DFT results

| Formula | Space group | System | Theory | Remark | Result |
|---|---|---|---|---|---|
| Nb2N | P-31m | Ge migration by the vacancy mechanism, on Nb's site, paired with a vacancy of Nb, rich limits set by the pure elements or spontaneous vacancies, ignoring other compounds | RPBE on r2SCAN geometries | the same calculation in r2SCAN missed its lab check; diffusion in real samples may be far faster | Nb-rich activation energy for diffusion via equilibrium vacancies 5.03 eV; N-rich activation energy for diffusion via equilibrium vacancies 3.81 eV |
| Si on Al's site near the interface of amorphous Al2O3 on amorphous SiO2 | - | 0.1 Å into the amorphous Al2O3 from interface 2, at a site bonded to 4 O | r2SCAN | one site in one model; includes a wider rearrangement of the stack; not converged with the cell's size; the same calculation in HSE06 missed its lab check | spacing of the (q/q−1) and (q+1/q) charge transition levels, U_eff = ε(q/q−1) − ε(q+1/q), at q = 0 -2.16 eV |
| layered hexagonal (held flat) GaN with Zn on 12.5% of the cation sites and Sn on 12.5% of the cation sites | - | stress-free, one quasi-random Ga36Zn6Sn6N48 cell | r2SCAN+rVV10 | - | average Bader charge of Ga 1.69 e; average Bader charge of Sn 2.14 e; average Bader charge of Zn 1.14 e; average Bader charge of N -1.68 e |
| wurtzite GaN | P63mc | Al on Ga's site next to Mg on Ga's site, charge 0, spin 1/2, about C1 symmetry, nucleus: Al with 4 N at 1.85 to 1.91 Å, part of the defect, 3.8 Å from the atom with the most spin | HSE06 | may not be the lowest state of this charge; not fully relaxed; the cell is far too small for this state; the isotropic part lacks core polarization | aluminum-27 A-tensor principal value closest to zero -4.09 MHz; ²⁷Al principal hyperfine constant A_ii (middle in magnitude) -4.26 MHz; ²⁷Al principal hyperfine constant A_ii (largest in magnitude) -4.28 MHz |
| CuAu-I ordered In0.5Ga0.5As | - | Ga-site Ag, atomically ordered alloy, global-minimum geometry for each charge state q | HSE06 | not checked against measurements | CTL (-1/-2) referenced to the valence band edge, cell volume changed hydrostatically by -1.5% 0.496 eV; CTL (-1/-2) referenced to the valence band edge, cell volume changed hydrostatically by +1.5% 0.469 eV; Fermi level above E_V at which the stable charge state changes between -1 and -2, with -2% biaxial strain in the (001) plane 0.314 eV; transition level above the valence band top at -1% strain under uniaxial stress along [100] of the tetragonal cell, -1/-2 0.406 eV; transition level above the valence band top at +1% strain under uniaxial stress along [100] of the tetragonal cell, -1/-2 0.482 eV |
| single Ta atom adsorbed at the B step edge (triangular microfacet) of Re(0001) | - | - | r2SCAN+rVV10 | - | adatom energy at the step bottom relative to the terrace -1.085 eV |
| non-crystalline In-Ga oxide of metal composition In:Ga = 1:1 | - | O atom (bonded to 3 In and 1 Ga at 1.86 to 2.35 Å), defect-free, melt-quenched sample 8 | r2SCAN | such values missed their lab check; a learned potential made the glass; the sign means little, as η is near 1 | electric quadrupole coupling constant C_Q of the O-17 nucleus 2.02 MHz; quadrupolar asymmetry 0.93 |
| unpassivated clean InAs(110) surface | - | reaction InCl(g) → InCl* (adsorption of a growth species), surface cell area 1.57 nm² | rev-vdW-DF2//r2SCAN+rVV10 | not checked against measurements | adsorption energy E(surface + adsorbate) − E(surface) − E(free adsorbate) -1.26 eV |
| sixth transition state in the aqueous cleavage of the Si-N bond of Si(NH2)2(OH)-NHSiH3 (a cluster model of silicon nitride) by HF | - | 6 further explicit waters, etchant at 1 mol/L, associative path; at this point: H transfer | ωB97M-V/SMD//B3LYP-D4 | - | Si–N(leaving group) Wiberg bond index 0.42; IAO partial charge of the central Si 1.79 e; leaving N atom charge (IAO) -0.93 e |
| isolated Co adatom on Ta(110) whose top layer contains Mo at a fraction of 1/4 | - | - | transition-state theory on r2SCAN+rVV10 | not checked against measurements; functionals disagree on its spin; the added element's arrangement is assumed; the prefactor is assumed, and may be tenfold off | site-exchange rate per path with a top-layer atom, 25 °C 3.8e-10 s⁻¹; site-exchange rate per path with a top-layer atom, 100 °C 9.5e-06 s⁻¹; site-exchange rate per path with a top-layer atom, 250 °C 0.97 s⁻¹; site-exchange rate per path with a top-layer atom, 400 °C 580 s⁻¹ |
| clean rutile TiO2(110) surface | - | reaction Ti* + SiBr4(g) → [1 Si in Ti's place]* + TiBr4(g) at a top Ti atom (originally bonded to 5 O), surface unit cell of 1.15 nm² | r2SCAN+rVV10 | not checked against measurements; sensitive to the slab's thickness | energy change of the conversion reaction -0.48 eV |
| cubic zirconium carbide | Fm-3m, no. 225 | Ge impurity, chemical potentials bounded by the elemental phases or spontaneous vacancy formation, competing compounds not considered | RPBE on r2SCAN geometries | the same calculation in r2SCAN missed its lab check | equilibrium activation energy for diffusion by the C vacancy mechanism, relative to its most stable site (Zr-rich limit) 2.62 eV; equilibrium activation energy for diffusion by the C vacancy mechanism, relative to its most stable site (C-rich limit) 3.50 eV |